Crystal & Space group & System & expt. & Theory & Remark & Result \\
\hline
Mg2Mn3AlS8 & R-3m & - & - & revPBE & doubtful: the run may have ended in a false, metastable or unconverged electronic or spin state & magnetization M 0.44 μB per atom \\
GaAlAs2 & Pmc21 & - & - & B3PW91 & - & theoretical E_g^dir 2.171 eV \\
β-Ca & - & - & - & DFT-r2SCAN & - & density of states N(E) averaged over approximately E_F ± 0.2 eV 1.467 states/eV per atom; mean carrier speed at the Fermi energy 4.166 10⁵ m/s; C11 17.05 GPa; C12 17.97 GPa; C44 12.14 GPa \\
SiO2 & Pna21, orthorhombic & uniaxial strain ∥ [001]: -1.5% & unstrained SiO2 (hexagonal): density 2650 kg/m³ (298 K) & DFT-PBE & - & lattice parameter a 5.142 angstrom; unit-cell parameter b 7.105 angstrom; c lattice constant 5.007 angstrom; mass per unit volume 2.181 g/cc; nearest-neighbor distance averaged over all atoms 1.626 angstrom; distance from silicon to the closest atom in its first coordination shell 1.626 angstrom \\
Si3C2Ge & P3m1, trigonal & - & - & PET-OMAD-S (machine-learned potential) & - & volume per atom 13.0 Å³ per atom \\
MgCdZn2Se4 & P3m1, trigonal & - & - & MACE-MPA-0 (machine-learned potential) & - & C44 15.64 GPa \\
MgTe3 & P-421m, tetragonal & - & - & DFT-PBEsol & doubtful & volume per atom 32.8 Å³ per atom \\
La2Ag2Hf3O10 & I4/mmm, tetragonal & fixed La2Ag2Ti3O10 cell & - & DFT (LDA) & - & nearest-neighbor distance averaged over all atoms 2.010 angstrom; average distance from the Hf site to the atoms in its nearest-neighbour shell 1.955 angstrom \\